Relaxed structures from a DFT study of the reaction H2 → H* + H* (dissociative adsorption) on bare Nb(110)

They can include metastable forms and reference structures, such as a clean host or a free molecule. Learned potentials proposed many of the starting structures, and made any amorphous part.

A slab (H2Nb64), relaxed in r2SCAN+rVV10 with the first 32 atoms held:
66
Lattice="11.4108 0 0 -3.8036 10.7582 0 0 0 27.5" pbc="T T F"
Nb 0.951 1.345 6
Nb 3.804 1.345 6
Nb 6.656 1.345 6
Nb 9.509 1.345 6
Nb 0 4.034 6
Nb 2.853 4.034 6
Nb 5.705 4.034 6
Nb 8.558 4.034 6
Nb -0.951 6.724 6
Nb 1.902 6.724 6
Nb 4.755 6.724 6
Nb 7.607 6.724 6
Nb -1.902 9.413 6
Nb 0.951 9.413 6
Nb 3.804 9.413 6
Nb 6.656 9.413 6
Nb 0 0 8.329
Nb 2.853 0 8.329
Nb 5.705 0 8.329
Nb 8.558 0 8.329
Nb -0.951 2.69 8.329
Nb 1.902 2.69 8.329
Nb 4.755 2.69 8.329
Nb 7.607 2.69 8.329
Nb -1.902 5.379 8.329
Nb 0.951 5.379 8.329
Nb 3.804 5.379 8.329
Nb 6.656 5.379 8.329
Nb -2.853 8.069 8.329
Nb 0 8.069 8.329
Nb 2.853 8.069 8.329
Nb 5.705 8.069 8.329
Nb -0.962 6.72 10.645
Nb 1.88 6.73 10.646
Nb 7.615 6.726 10.633
Nb -1.891 9.417 10.645
Nb 0.943 9.411 10.634
Nb 6.678 9.407 10.645
Nb 0.958 1.347 10.659
Nb 6.668 1.337 10.693
Nb 9.521 1.333 10.679
Nb 3.806 1.35 10.67
Nb -0.006 4.033 10.659
Nb 2.841 4.046 10.68
Nb 5.694 4.041 10.692
Nb 8.556 4.028 10.67
Nb 4.752 6.731 10.669
Nb 3.806 9.405 10.669
Nb 2.856 0.017 12.889
Nb -0.932 2.68 12.901
Nb 1.884 2.699 12.902
Nb 0.895 5.405 12.9
Nb 6.635 5.411 12.903
Nb 9.506 5.361 12.889
Nb 3.725 5.463 12.903
Nb -2.84 8.045 12.885
Nb -0.014 8.092 12.886
Nb 2.823 8.066 12.897
Nb 5.736 8.071 12.896
Nb -3.749 10.732 12.9
Nb 1.925 10.726 12.904
Nb 4.833 10.675 12.902
Nb 7.618 2.633 12.957
Nb 4.744 2.746 12.956
H 6.131 1.62 13.948
H 6.231 3.76 13.947

A slab (H2Nb64), relaxed in r2SCAN+rVV10 with the first 32 atoms held:
66
Lattice="11.4108 0 0 -3.8036 10.7582 0 0 0 27.5" pbc="T T F"
Nb 0.951 1.345 6
Nb 3.804 1.345 6
Nb 6.656 1.345 6
Nb 9.509 1.345 6
Nb 0 4.034 6
Nb 2.853 4.034 6
Nb 5.705 4.034 6
Nb 8.558 4.034 6
Nb -0.951 6.724 6
Nb 1.902 6.724 6
Nb 4.755 6.724 6
Nb 7.607 6.724 6
Nb -1.902 9.413 6
Nb 0.951 9.413 6
Nb 3.804 9.413 6
Nb 6.656 9.413 6
Nb 0 0 8.329
Nb 2.853 0 8.329
Nb 5.705 0 8.329
Nb 8.558 0 8.329
Nb -0.951 2.69 8.329
Nb 1.902 2.69 8.329
Nb 4.755 2.69 8.329
Nb 7.607 2.69 8.329
Nb -1.902 5.379 8.329
Nb 0.951 5.379 8.329
Nb 3.804 5.379 8.329
Nb 6.656 5.379 8.329
Nb -2.853 8.069 8.329
Nb 0 8.069 8.329
Nb 2.853 8.069 8.329
Nb 5.705 8.069 8.329
Nb 0.952 1.344 10.661
Nb 3.804 1.345 10.662
Nb 6.656 1.345 10.664
Nb 9.51 1.344 10.663
Nb 0.001 4.033 10.663
Nb 2.852 4.034 10.663
Nb 5.706 4.034 10.663
Nb 8.56 4.033 10.664
Nb -0.951 6.724 10.664
Nb 1.902 6.724 10.664
Nb 4.755 6.724 10.663
Nb 7.608 6.723 10.664
Nb -1.901 9.413 10.663
Nb 0.951 9.413 10.664
Nb 3.803 9.414 10.663
Nb 6.656 9.413 10.663
Nb 0 -0.001 12.896
Nb 2.853 0 12.898
Nb 5.705 0 12.896
Nb 8.558 0.001 12.896
Nb -0.948 2.687 12.897
Nb 1.903 2.688 12.896
Nb 4.753 2.691 12.897
Nb 7.608 2.69 12.897
Nb -1.9 5.378 12.897
Nb 0.951 5.378 12.896
Nb 3.803 5.379 12.896
Nb 6.658 5.377 12.895
Nb -2.854 8.07 12.896
Nb 0 8.069 12.897
Nb 2.854 8.068 12.896
Nb 5.705 8.069 12.896
H 7.149 4.658 19.245
H 7.608 4.334 19.729

A slab (H2Nb64), relaxed in r2SCAN+rVV10 with the first 32 atoms held:
66
Lattice="11.4108 0 0 -3.8036 10.7582 0 0 0 27.5" pbc="T T F"
Nb 0.951 1.345 6
Nb 3.804 1.345 6
Nb 6.656 1.345 6
Nb 9.509 1.345 6
Nb 0 4.034 6
Nb 2.853 4.034 6
Nb 5.705 4.034 6
Nb 8.558 4.034 6
Nb -0.951 6.724 6
Nb 1.902 6.724 6
Nb 4.754 6.724 6
Nb 7.607 6.724 6
Nb -1.902 9.413 6
Nb 0.951 9.413 6
Nb 3.804 9.413 6
Nb 6.656 9.413 6
Nb 0 0 8.329
Nb 2.853 0 8.329
Nb 5.705 0 8.329
Nb 8.558 0 8.329
Nb -0.951 2.69 8.329
Nb 1.902 2.69 8.329
Nb 4.754 2.69 8.329
Nb 7.607 2.69 8.329
Nb -1.902 5.379 8.329
Nb 0.951 5.379 8.329
Nb 3.804 5.379 8.329
Nb 6.656 5.379 8.329
Nb -2.853 8.069 8.329
Nb 0 8.069 8.329
Nb 2.853 8.069 8.329
Nb 5.705 8.069 8.329
Nb 8.557 4.043 10.632
Nb -0.014 4.053 10.644
Nb -0.951 6.736 10.645
Nb 7.607 6.711 10.645
Nb -1.901 9.406 10.634
Nb 6.67 9.395 10.645
Nb 0.941 1.344 10.669
Nb 6.666 1.337 10.691
Nb 9.518 1.345 10.669
Nb 3.793 1.354 10.692
Nb 2.837 4.042 10.678
Nb 5.7 4.03 10.669
Nb 1.9 6.731 10.659
Nb 4.755 6.718 10.66
Nb 0.956 9.418 10.67
Nb 3.819 9.407 10.678
Nb 2.814 0.012 12.904
Nb -0.96 2.72 12.896
Nb 1.796 2.738 12.9
Nb 7.645 2.679 12.902
Nb 0.907 5.423 12.897
Nb 3.788 5.392 12.901
Nb 6.638 5.369 12.891
Nb 9.483 5.383 12.885
Nb 5.748 8.024 12.898
Nb -2.828 8.064 12.884
Nb 0.016 8.08 12.89
Nb 2.867 8.056 12.902
Nb 4.859 10.712 12.901
Nb 7.615 10.729 12.897
Nb 5.762 0.01 12.956
Nb 4.696 2.682 12.955
H 4.236 0.943 13.948
H 6.222 1.751 13.944

A slab (H2Nb64), relaxed in r2SCAN+rVV10 with the first 32 atoms held:
66
Lattice="11.4108 0 0 -3.8036 10.7582 0 0 0 27.5" pbc="T T F"
Nb 0.951 1.345 6
Nb 3.804 1.345 6
Nb 6.656 1.345 6
Nb 9.509 1.345 6
Nb 0 4.034 6
Nb 2.853 4.034 6
Nb 5.705 4.034 6
Nb 8.558 4.034 6
Nb -0.951 6.724 6
Nb 1.902 6.724 6
Nb 4.755 6.724 6
Nb 7.607 6.724 6
Nb -1.902 9.413 6
Nb 0.951 9.413 6
Nb 3.804 9.413 6
Nb 6.656 9.413 6
Nb 0 0 8.329
Nb 2.853 0 8.329
Nb 5.705 0 8.329
Nb 8.558 0 8.329
Nb -0.951 2.69 8.329
Nb 1.902 2.69 8.329
Nb 4.755 2.69 8.329
Nb 7.607 2.69 8.329
Nb -1.902 5.379 8.329
Nb 0.951 5.379 8.329
Nb 3.804 5.379 8.329
Nb 6.656 5.379 8.329
Nb -2.853 8.069 8.329
Nb 0 8.069 8.329
Nb 2.853 8.069 8.329
Nb 5.705 8.069 8.329
Nb 8.553 4.04 10.637
Nb -0.023 4.051 10.648
Nb -0.954 6.729 10.642
Nb 7.615 6.714 10.645
Nb -1.891 9.412 10.647
Nb 3.808 1.346 10.695
Nb 6.667 1.34 10.696
Nb 9.51 1.346 10.675
Nb 0.943 1.351 10.67
Nb 2.832 4.047 10.67
Nb 5.703 4.032 10.664
Nb 1.896 6.729 10.653
Nb 4.76 6.713 10.659
Nb 0.956 9.409 10.666
Nb 3.821 9.401 10.671
Nb 6.679 9.401 10.652
Nb 2.877 0.02 12.933
Nb 1.816 2.739 12.893
Nb 4.73 2.672 12.944
Nb 7.618 2.681 12.936
Nb 10.415 2.722 12.906
Nb 0.898 5.425 12.907
Nb 3.769 5.406 12.902
Nb 6.649 5.361 12.885
Nb 9.482 5.382 12.891
Nb 2.873 8.034 12.893
Nb 5.755 8.024 12.891
Nb -2.815 8.066 12.884
Nb 0.004 8.076 12.888
Nb -3.779 10.749 12.889
Nb 1.989 10.726 12.932
Nb 4.844 10.705 12.894
H 6.161 1.691 13.982
H 3.23 1.755 13.962

A slab (H2Nb64), relaxed in r2SCAN+rVV10 with the first 32 atoms held:
66
Lattice="11.4108 0 0 -3.8036 10.7582 0 0 0 27.5" pbc="T T F"
Nb 0.951 1.345 6
Nb 3.804 1.345 6
Nb 6.656 1.345 6
Nb 9.509 1.345 6
Nb 0 4.034 6
Nb 2.853 4.034 6
Nb 5.705 4.034 6
Nb 8.558 4.034 6
Nb -0.951 6.724 6
Nb 1.902 6.724 6
Nb 4.755 6.724 6
Nb 7.607 6.724 6
Nb -1.902 9.413 6
Nb 0.951 9.413 6
Nb 3.804 9.413 6
Nb 6.656 9.413 6
Nb 0 0 8.329
Nb 2.853 0 8.329
Nb 5.705 0 8.329
Nb 8.558 0 8.329
Nb -0.951 2.69 8.329
Nb 1.902 2.69 8.329
Nb 4.755 2.69 8.329
Nb 7.607 2.69 8.329
Nb -1.902 5.379 8.329
Nb 0.951 5.379 8.329
Nb 3.804 5.379 8.329
Nb 6.656 5.379 8.329
Nb -2.853 8.069 8.329
Nb 0 8.069 8.329
Nb 2.853 8.069 8.329
Nb 5.705 8.069 8.329
Nb -0.972 6.73 10.644
Nb 4.762 6.727 10.634
Nb 7.596 6.72 10.646
Nb -1.91 9.411 10.634
Nb 3.824 9.407 10.645
Nb 6.667 9.417 10.646
Nb 3.814 1.338 10.693
Nb 6.668 1.333 10.679
Nb 9.515 1.346 10.658
Nb 0.953 1.35 10.67
Nb -0.012 4.046 10.678
Nb 2.841 4.041 10.693
Nb 5.704 4.029 10.671
Nb 8.552 4.033 10.659
Nb 1.899 6.732 10.669
Nb 0.953 9.405 10.669
Nb 0.005 0.016 12.89
Nb 7.627 2.678 12.901
Nb 10.441 2.7 12.901
Nb 3.781 5.412 12.905
Nb 6.652 5.363 12.889
Nb 9.456 5.405 12.898
Nb 0.872 5.462 12.902
Nb 5.719 8.046 12.886
Nb -0.029 8.066 12.896
Nb 2.88 8.072 12.896
Nb 8.545 8.092 12.886
Nb -0.93 10.726 12.905
Nb 1.978 10.675 12.902
Nb 4.808 10.733 12.898
Nb 4.764 2.634 12.957
Nb 1.891 2.746 12.957
H 3.278 1.619 13.948
H 3.377 3.761 13.949

A slab (H2Nb64), relaxed in r2SCAN+rVV10 with the first 32 atoms held:
66
Lattice="11.4108 0 0 -3.8036 10.7582 0 0 0 27.5" pbc="T T F"
Nb 0.951 1.345 6
Nb 3.804 1.345 6
Nb 6.656 1.345 6
Nb 9.509 1.345 6
Nb 0 4.034 6
Nb 2.853 4.034 6
Nb 5.705 4.034 6
Nb 8.558 4.034 6
Nb -0.951 6.724 6
Nb 1.902 6.724 6
Nb 4.754 6.724 6
Nb 7.607 6.724 6
Nb -1.902 9.413 6
Nb 0.951 9.413 6
Nb 3.804 9.413 6
Nb 6.656 9.413 6
Nb 0 0 8.329
Nb 2.853 0 8.329
Nb 5.705 0 8.329
Nb 8.558 0 8.329
Nb -0.951 2.69 8.329
Nb 1.902 2.69 8.329
Nb 4.754 2.69 8.329
Nb 7.607 2.69 8.329
Nb -1.902 5.379 8.329
Nb 0.951 5.379 8.329
Nb 3.804 5.379 8.329
Nb 6.656 5.379 8.329
Nb -2.853 8.069 8.329
Nb 0 8.069 8.329
Nb 2.853 8.069 8.329
Nb 5.705 8.069 8.329
Nb 0.956 1.34 10.638
Nb 9.533 1.328 10.647
Nb 7.595 6.726 10.647
Nb -1.91 9.424 10.645
Nb 6.66 9.409 10.643
Nb 3.806 1.348 10.663
Nb 6.677 1.333 10.669
Nb -0.001 4.034 10.674
Nb 2.841 4.041 10.696
Nb 5.7 4.033 10.695
Nb 8.567 4.028 10.669
Nb -0.974 6.737 10.651
Nb 1.883 6.737 10.67
Nb 4.749 6.729 10.667
Nb 0.946 9.425 10.657
Nb 3.809 9.409 10.653
Nb 2.859 0.019 12.885
Nb 7.693 2.641 12.892
Nb -0.906 2.659 12.906
Nb 1.889 2.698 12.936
Nb 4.777 2.709 12.943
Nb 0.86 5.434 12.893
Nb 3.714 5.413 12.934
Nb 6.631 5.361 12.932
Nb 9.485 5.388 12.887
Nb -0.051 8.115 12.89
Nb 2.831 8.105 12.893
Nb 5.701 8.063 12.889
Nb 8.52 8.073 12.884
Nb 1.936 10.731 12.899
Nb 4.807 10.713 12.907
Nb -3.778 10.756 12.893
H 6.279 3.625 13.96
H 3.347 3.688 13.983
